First-principles data

| formula | system | functional | remark | result |
|---|---|---|---|---|
| bare Mo(110) | reaction Mo(CO)6 → Mo(CO)5* + CO* at a full inhibitor layer of ethanethiol (bound by EtSH → C2H5S* + ½ H2; 5.9 per nm²), less one molecule per cell,, 1.54 nm² cell, gas at 10 Pa | transition-state theory on optB88-vdW//r2SCAN+rVV10 | not checked against measurements; from a constrained structure, not a true saddle; the inhibitors move aside, over an unknown barrier; the top may be a constrained point on the way into the layer; with estimated vibrations | log10 of the net rate per site in s⁻¹ at 150 °C, ignoring competing reactions -14.0; log10 of the net rate per site in s⁻¹ at 250 °C, ignoring competing reactions -11.9; log10 of the net rate per site in s⁻¹ at 350 °C, ignoring competing reactions -10.5 |
| ruthenium (0001) surface with an ordered (2×2) oxygen adlayer in hcp hollows at 1/4 monolayer coverage | reaction MoCl5 → MoCl4* + Cl* at a full inhibitor layer of (dimethylamino)trimethylsilane (bound by SiMe3(NMe2) → SiC3H9* + C2H6N*; 1.1 per nm²), surface cell area 1.76 nm² | r2SCAN+rVV10 | the inhibitors move aside, over an unknown barrier | QTAIM charge of the reacting Ru atom at the transition state 0.26 e; QTAIM charge of the reacting O atom at the transition state -1.02 e; QTAIM charge of the reacting Mo atom at the transition state 1.71 e; QTAIM charge of the reacting Cl atom at the transition state -0.53 e |
| amorphous SiO2 with 4.1 OH/nm² | bis(ethylcyclopentadienyl)ruthenium adsorbed on a full inhibitor layer of (dimethylamino)dimethyl(3,3,3-trifluoropropyl)silane (bound by SiMe2(C2H4CF3)(NMe2) + H* → SiC5H10F3* + C2H7N; 2.1 per nm²), surface cell area 1.45 nm² | transition-state theory on HSE06-D3(BJ)//r2SCAN+rVV10 | not checked against measurements; one patch of a glass that a learned potential made; the slab has a lower form; with estimated vibrations | Arrhenius activation energy of molecular desorption at 250 °C 0.62 eV; log10 of the molecular desorption rate constant in s⁻¹ at 150 °C 10.9; log10 of the molecular desorption rate constant in s⁻¹ at 250 °C 12.3 |
| amorphous HfO2 with 6.7 OH/nm² | reaction [C8H17S]* + Hf(NMe2)4 → NMe2* + [C8H17S]Hf(NMe2)3 (Hf(NMe2)4 = tetrakis(dimethylamido)hafnium) at a full inhibitor layer of 1-octanethiol (bound by OctSH + OH* → C8H17S* + H2O; 4.2 per nm²), less one molecule per cell,, surface cell area 1.19 nm² | rev-vdW-DF2//r2SCAN+rVV10 | not checked against measurements; from a constrained structure, not a true saddle; one patch of a glass that a learned potential made; the products lie above the transition state | ΔE‡ relative to the separated reactants 0.17 eV |